Computed values

When a Hf atom (bonded to 6 O at 2.03 to 2.22 Å; 4.9 Å from the defect's centre; 3.2 Å into the amorphous HfO2 from the interface) at interstitial O (charge 0; 0.7 Å into the amorphous SiO2 from the interface) in a stack of amorphous HfO2/amorphous SiO2 heterostructure is calculated with HSE06 ΔSCF (remark: atoms' shifts narrowly missed their lab check; one small model of the interface; includes a wider rearrangement of the stack; atoms move off their sites; the frozen core made Hf's shifts 21% too large in test molecules), the ΔEB(Hf 4f) relative to the same atom in the defect-free system is -0.04 eV. When an N atom (in C12H33HfN4; bonded to H, 2 C and Hf) of reacted Hf(NEtMe)4 (turned into C12H33HfN4 (with H from the slab, on Ga and O)) on a-InGaZnO4 (6.9 OH/nm²) (coverage 0.43 per nm²) is calculated with HSE06 ΔSCF on r2SCAN+rVV10 geometries (remark: not checked against measurements; one small patch, and a learned potential made the glass; the surface is metastable, as it has a lower form; other products may be lower), the N 1s CLS (reference: N bound to 2 C and 1 Hf in gas-phase TEMAHf) is 1.70 eV. When one Ar atom in amorphous Ta3N5 (at one cell's bottleneck, in a ring of 5 Ta and 5 N atoms, centred 1.78 Å from the nearest atom of the undisturbed glass, closest contact Ar to N 2.44 Å, at the transition state) is calculated with r2SCAN+rVV10 (remark: a learned potential made the glass; bonds of the glass change; a lower path may be missing), the harmonic wavenumber ν̃ of the highest-frequency guest mode in a rigid glass matrix is 350 1/cm and the 2nd highest harmonic vibrational wavenumber of the guest in the rigid glass is 230 1/cm. When the reaction Ni(Cp)* → Ni* + (Cp)* on Ni/Si-terminated NiSi(010) (axes b < a < c) is calculated with RPBE//rev-vdW-DF2 (remark: this method puts whole depositions too far uphill), the reaction energy relative to isolated adsorbed species, without coadsorbate interactions is -0.20 eV.